Simulation summary

Task: estimate the r²SCAN result for Ga2Al4N5P [P3m1, no. 156].
Answer: formation energy from the elements -1.04 eV/atom

Q: What does PET-MAD-S 1.6+D3(BJ) (machine-learned potential) give for C14H24Pb2 [C2/m, no. 12]?
A: The formation energy from the elements is 0.08 eV/atom.